Computed values

an intermediate of the gas-phase reaction CoCp2 + Si(OCH3)(OSiH3)3 → Co(CH3O)Cp + Si(OSiH3)3(cyclo[CHCHCHCHCH]) (doublet, with both the old and the new bonds; second reactant: a molecular model of a methoxy group; surface modeled: silica) was studied in ωB97M-V//ωB97X-D3(BJ) (remark: not checked against measurements), where its ΔH(298 K) relative to separated reactants equals 124.0 kJ mol⁻¹.

O vacancy decorated with 2 H atoms near the amorphous Hf₀.₅Zr₀.₅O₂/amorphous SiO₂ interface (1.2 Å into the amorphous Hf0.5Zr0.5O2 from interface 1) was studied in HSE06 hybrid DFT (remark: one site in one model; a metastable level; the passivant doesn't stay bonded at the defect; its depth differs with its charge; this method missed its lab check), where its ε(+3/+2) − E_VBM, a-Hf₀.₅Zr₀.₅O₂ equals 0.95 eV.

Within HSE06 on r²SCAN geometries, an In atom (bonded to 5 O; 3.75 Å from the defect) at an O vacancy (charge 0; the missing O was bonded to 4 Zn; nearest metals Zn at 1.6 Å, Zn at 1.7 Å, Zn at 1.8 Å, Zn at 2.0 Å and Zn at 3.4 Å) in a-In-Zn-O (cation ratio In:Zn = 1:5) (remark: such values missed their lab check, which had only other elements; a learned potential made the glass) is found to have a quadrupole coupling constant C_Q of ¹¹⁵In of 252 MHz.

The band of the umbrella of CH3 bonded to C (mixed with the wag of CH2 bonded to C and O; 3 modes per cell) at the reacting site after the step O-H* + Si(OEt)4 → O-Si(OEt)3* + EtOH on amorphous InGaZnO₄ with 6.9 OH/nm² (1.2 nm² cell) was studied in r²SCAN+rVV10 (remark: such values missed their lab check in r2SCAN+rVV10; one small patch, and a learned potential made the glass; the product may have lower forms), where its ω_harm (lowest mode of the band) equals 1377 cm^-1 and its harmonic wave number of the uppermost mode in the band equals 1400 cm^-1.

Within r2SCAN meta-GGA, a Ga atom (bonded to 4 O; 3.67 Å from the defect) at an O vacancy (charge +2; the missing O was bonded to 3 Zn; nearest metals Zn at 1.8 Å, Zn at 1.9 Å, Ga at 3.0 Å, Ga at 3.1 Å and Ga at 3.2 Å) in a-Ga-Zn-O (cation ratio Ga:Zn = 1:2) (remark: not checked against measurements; a learned potential made the glass; includes a lasting rearrangement of the glass; without the cell's charged background, about 0.2 eV higher per unit of positive charge; with the core hole its sign may differ) is found to have an initial-state ΔBE(Ga 1s) vs. the Ga mean in the defect-free film of 0.45 eV and a Ga 1s BE shift (initial state only, same atom, defective minus pristine) of 0.02 eV.

the reaction 2 Ni(iPr-amd)2(g) + 7/2 [AlCl3]2(g) + 13/2 H2(g) → Ni2Al3(s) + 4 Al(iPr-amd)Cl2(g) + 13 HCl(g) (iPr-amd: N,N'-diisopropylacetamidinate) was studied in rev-vdW-DF2 (remark: this method missed its lab check, putting depositions too far uphill), where its ΔE_rxn (electronic) equals 4.41 eV, its Gibbs reaction energy at 200 °C, all gases at 1 bar each equals 0.58 eV, its Gibbs reaction energy at 300 °C, all gases at 1 bar each equals -0.20 eV and its Gibbs reaction energy at 400 °C, all gases at 1 bar each equals -0.98 eV.

the reaction of S(O)₂(OH)(OOH) with Si(SiH₃)₄ in water to give H₂SO₄ and Si(SiH₃)₃(OSiH₃) (undissociated molecules at 1 mol/L in pure water, no explicit solvent) was studied in LC-ωPBE-D3(BJ)/SMD//B3LYP-D4 (remark: checked against only a few measurements), where its free-energy change ΔG from reactants to products at 25 °C equals -479.5 kJ mol⁻¹.

Within rev-vdW-DF2, the reaction CH* → C* + H* on Al-terminated γ-TiAl(110) precovered with 15.3 Al per nm² (1.37 nm² cell) (remark: not checked against measurements) is found to have a reaction energy E_rxn, non-interacting separate adsorbates of -0.26 eV.

Within LC-ωPBE-D3(BJ)/SMD//B3LYP-D4 with no outer waters and a literature proton hydration energy, the single-electron reduction [WOCl₂(OH)(H₂O)₂] → [WCl₂(OH)₃(H₂O)]⁻ in aqueous solution (remark: the same calculation in ωB97M-V/SMD missed its lab check; the method's mean absolute error on like measurements is 0.44 V) is found to have a standard reduction potential E° versus the standard hydrogen electrode of -0.60 V.

the reaction Zr(N(CH3)2)2* → Zr(N(CH3)2)* + N(CH3)2* on Al-terminated D023-ZrAl3(110) was studied in harmonic transition-state theory on r²SCAN+rVV10//rev-vdW-DF2 (remark: the same calculation in rev-vdW-DF2 missed its lab check on barriers; a much lower path may exist; no saddle was found on the path), where its log10(k_1/s⁻¹), forward step, T = 200 °C equals 1.2, its log10(k_1/s⁻¹), forward step, T = 300 °C equals 3.3, its log10(k_1/s⁻¹), forward step, T = 400 °C equals 4.8 and its log10 of the reverse reaction rate per site in s⁻¹ at unit coverages and 300 °C equals 3.2.

Within r2SCAN meta-GGA, an Alᵢ center in rock-salt MgO (charge +1) is found to have an on-site force constant of Al along the softest direction of 21.7 eV/Å², an intermediate principal value of the onsite force-constant tensor Φ_ii of the aluminum atom of 21.7 eV/Å² and a largest eigenvalue of the on-site force-constant matrix of Al of 30.3 eV/Å².

the aqueous cleavage of the Si-C bond of Si(OH)F2-CH2SiH3 (a cluster model of SiC or SiCO) by water (helped by ethylenediamine) (3 further explicit waters, etchant at 1 mol/L, an alternative to the lowest path found, associative path) was studied in ωB97M-V/C-PCM//B3LYP-D4 (remark: this method missed its lab check), where its Gibbs energy of activation at 25 °C taken as the largest increase from the reactants or any preceding minimum equals 141.0 kJ mol⁻¹.

The band of the rock of CH2 bonded to C and Si (mixed with the antisymmetric Si-O stretch of O bonded to C and Si; one mode per cell) at the reacting site after the step O-H* + Si(nPr)(OMe)3 → O-Si(nPr)(OMe)2* + MeOH on α-cristobalite SiO2(101) with 4.9 single silanols per nm² (1.6 nm² cell) was studied in DFT (PBEsol) (remark: such values missed their lab check in r2SCAN+rVV10; the product may have lower forms; less sure, as it couples to atoms that were held), where its harmonic frequency equals 685 cm^-1.

The C_Si-Ge_Si associate in beta-N₄Si₃ (net spin 0 μB at charge 0 and 1 μB at charge -1, in a metastable form at charge 0) was studied in DD-r²SCAN (remark: from an extrapolated curve; such values missed their lab check), where its reorganization energy in charge state -1, from the optimized geometry of charge state 0 equals 2.54 eV and its Huang–Rhys S of the final charge state -1 after a vertical transition at the geometry of charge state 0 equals 57.

Within HSE06 hybrid DFT, a Co_Si center in zinc-blende Si₀.₅Ge₀.₅ (an ordered alloy, charge -2, spin 3/2, about Td symmetry, nucleus: Si with 4 Ge at 2.39 to 2.40 Å, 7.86 Å from the atom with the most spin, mean of 12 alike) (remark: the isotropic part lacks core polarization) is found to have a ²⁹Si principal hyperfine coupling constant (smallest in magnitude) of -1.25 MHz, a ²⁹Si hyperfine parameter A_2 (principal values ordered by magnitude) of -1.29 MHz and a ²⁹Si HF tensor principal value A_ii (largest in magnitude) of -1.92 MHz.

The 19 O atoms (those within 4 Å of the defect) at an O vacancy holding two H (charge 0; as two H on metals; the missing O was bonded to 1 In, 1 Ga and 2 Zn; nearest metals Zn at 1.9 Å, Zn at 2.0 Å, In at 2.2 Å, Ga at 2.3 Å and Ga at 3.6 Å) in amorphous multicomponent oxide with In, Ga and Zn cations in a mole ratio of 1:4:1 was studied in r2SCAN meta-GGA (remark: not checked against measurements; a learned potential made the glass; includes a lasting rearrangement of the glass), where its initial-state contribution to the mean oxygen 1s binding-energy shift from the same atoms in the absence of the defect equals 0.03 eV.

Within r2SCAN meta-GGA, an Si vacancy containing added H near the interface of HfSiO₄ with the (001) face of Si (3.1 Å into the Si from interface 1, the upper (001) face of Si against HfSiO4) (remark: one site in one model; includes a wider rearrangement of the stack; the defect moves or rebonds away from this site; its depth differs with its charge; not checked against measurements) is found to have a H binding energy with respect to the isolated atom, Fermi energy at the valence-band edge of Si (positive if binding is favourable) of 2.12 eV.

Sr on La's site in rhombohedral LaAlO3 [R-3c] (in its lowest form at each charge) was studied in r2SCAN meta-GGA (remark: rough, as the host's stress is far from linear; not checked against measurements), where its trace of the relaxation volume tensor for q = -1, E_F at the VBM equals 0.1 Å³, its relaxation volume at charge -1, Fermi level at the bottom of the conduction band equals 1.0 Å³, its change in formation energy per unit tensile biaxial strain in the (001) plane for charge state -1 with the Fermi level at the valence band maximum equals 12 meV/% and its strain coefficient of the formation energy for uniaxial stress along [100], tension positive, charge state q = -1, E_F = VBM equals 3 meV/%.

Within r2SCAN meta-GGA, an O atom (bonded to 1 In and 3 Zn; 2.54 Å from the defect) at an O vacancy holding one H (charge -1; as H on metal; the missing O was bonded to 2 In and 2 Zn; nearest metals Zn at 1.9 Å, In at 1.9 Å, Zn at 2.4 Å, In at 2.6 Å and Zn at 3.0 Å) in a-In-Zn-O (cation ratio In:Zn = 1:2) (remark: such values missed their lab check; a learned potential made the glass; it may ionize in a larger cell; metals trap two of the electrons, and in HSE06 such forms are almost never as stable as charge +1) is found to have a C_Q (e²qQ/h) of ¹⁷O of 2.87 MHz and an EFG asymmetry parameter η of 0.84.

Within TASK on r²SCAN geometries, Mn-substituted InGaZnO₄ (R3m, 11.1% of the Ga sublattice, 1.4×10²¹ cm⁻³) (crystal with Ga and Zn in separate layers, periodic array of neutral dopants, at the undoped r2SCAN lattice, no spin-orbit coupling) (remark: not checked against measurements) is found to have an rms electron–impurity matrix element times supercell volume at momentum transfer 0.73 Å⁻¹, 1.51 eV from the band edge of 55 eV Å³.

Within r²SCAN on HSE06 geometries, an Y_Zr center in ordered Hf₀.₅Zr₀.₅O₂ [Pc] (polar orthorhombic phase, Hf and Zr in alternate (001) planes, charge 0, spin 1/2, about C1 symmetry, nucleus: O with 2 Hf at 2.11 to 2.16 Å, 1 Y at 2.38 Å and 1 O at 2.39 Å, with the most spin) (remark: a lower, rearranged state exists; in a test radical the isotropic part was over 25% off the all-electron value) is found to have a ¹⁷O isotropic hyperfine coupling constant of -76.5 MHz and a ¹⁷O dipolar hyperfine coupling T (A∥ = a_iso + 2T) of -88.4 MHz.

Within r²SCAN+rVV10 on r²SCAN geometries, interstitial K in amorphous Y₂Si₂O₇ (charge +1, Fermi level at mid-gap, mean over cells' lowest sites) (remark: not checked against measurements; a learned potential made the glass; the glass settled further in some cells) is found to have a solution energy relative to bulk K of -2.30 eV and a solution energy relative to an isolated K atom of -3.22 eV.

Within DD-r²SCAN, Lu on Hf's site next to Lu on Hf's site in monoclinic HfO2 [P21/c] (net spin 0 μB at charge 0 and 1 μB at charge -1, in a metastable form at charge -1) (remark: one charge is never the lowest (negative U)) is found to have a mass-weighted displacement ΔQ between charge states 0 and -1 of 7.64 amu^½ Å and a ΔR_max between charge states 0 and -1 of 1.51 Å.

hexagonal CW [P6̄m2] (WC-type structure, under a constant hydrostatic pressure of 4 GPa, in tension along [0001], other stresses relaxed, stress and strain counted from the hydrostatic state) was studied in r2SCAN meta-GGA (remark: past the first instability in r2SCAN), where its minimum acoustic wave modulus ρv_min² (15% strain in tension) equals 132.6 GPa and its minimum acoustic wave modulus ρv_min² (22.5% strain in tension) equals 52.7 GPa.

Within rev-vdW-DF2, the surface reaction cyclo[C(CHC)CHCHCHCH](ads) → cyclo[C(CC)CHCHCHCH](ads) + H(ads) on RuAl(110) with mixed Al/Ru termination is found to have a C–H distance in the transition state, breaking bond of 1.67 Å, a magnitude of the imaginary frequency at the transition state in the rigid-slab approximation of 857 cm^-1, a net charge on the adsorbate at the saddle point (Bader partitioning) of -1.41 e and a ZPE correction to the forward barrier of -0.14 eV.

Within CCSD(T)//ωB97X-D3(BJ), gaseous ZrF4(NH3) (name: amminetetrafluorozirconium) (remark: not checked against measurements; the ion is at best metastable; a dipole-bound anion wouldn't show in this basis) is found to have an adiabatic electron affinity (EA_a) of -0.09 eV.

Within DFT (PBEsol), an ordered alloy formed by replacing 1 out of every 16 Mo atoms with W in Mo [Im3̄m] (neutral Mo15W cell of symmetry Pm-3m, in tension along [100], other stresses relaxed) is found to have a true stress at 1% tensile strain of 4.19 GPa, a true stress at 2.5% tensile strain of 9.85 GPa, a true stress at 5% tensile strain of 17.8 GPa, a true stress at 7.5% tensile strain of 24.2 GPa, a true stress at 10% tensile strain of 28.5 GPa and a true stress at 11.2% tensile strain of 29.7 GPa.

a ferroelectric o-phase (Pca21) Hf₀.₅Zr₀.₅O₂ (111) layer between two grounded Ru (0001) contacts (6 cation planes thick, ordered alloy, hcp Ru strained to fit the film, abrupt single-domain model, polarization counted from cubic fluorite, with Ge in place of all the outermost cations at its top interface, at the top electrode) was studied in r²SCAN+rVV10 (remark: this method missed its lab check; includes any change in the interface's bonding), where its ferroelectric modulation of the electron barrier height (polarisation away from minus towards the electrode) equals 0.20 eV and its effective screening length λ_eff equals 0.029 Å.

the reaction Hf(MeCp)2* → Hf(MeCp)* + (MeCp)* on Hf/N-terminated HfN(100) was studied in harmonic transition-state theory on optB88-vdW//rev-vdW-DF2 (remark: the same calculation in rev-vdW-DF2 missed its lab check on barriers; only an estimate, as no saddle converged), where its log10(k_1/s⁻¹), forward step, T = 200 °C equals 7.2, its log10(k_1/s⁻¹), forward step, T = 300 °C equals 8.3, its log10(k_1/s⁻¹), forward step, T = 400 °C equals 9.1 and its log10 of the reverse reaction rate per site in s⁻¹ at unit coverages and 300 °C equals 7.7.

Within BEEF-vdW on rev-vdW-DF2 geometries, an ordered monolayer of the sulfonic acid C18H38O3S (R-SO3H → RSO3* + ½ H2, R = octadecyl) on clean gold (111) surface (3.43 molecules per nm², 1 per cell) (remark: this kind of calculation missed its lab check; such changes were mostly too negative; without the herringbone reconstruction) is found to have a ΔWF upon coating of 0.94 eV.

Within RPBE//r²SCAN+rVV10, the reaction 1/2 I2(g) → I(surface) on initially bare W(110), after adsorbing 4.7 I per nm² (0.85 nm² cell) (remark: r2SCAN+rVV10 missed its lab check) is found to have an average reaction energy from zero to this coverage of -1.90 eV and a mean reaction energy between 3.5 nm⁻² and this coverage of -1.82 eV.

Within TASK, interstitial H near the interface of SiO2 on relaxed Si0.25Ge0.75(001) (0.4 Å into the Si0.25Ge0.75 from interface 1, bonded to 2 Si at charge +1, bonded to 1 Si at charge -1) (remark: one site in one model; its rebonding leaves an atom further out short of a bond; the same calculation in HSE06 missed its lab check) is found to have a defect effective U parameter centered on charge state 0 of -0.52 eV.